Calculations on TlKF2 (R-3m) with r2SCAN yield a theoretical band gap of 3.88 eV. Calculations on I4BrCl (P1) with DD-r²SCANH yield a theoretical band gap of 2.61 eV.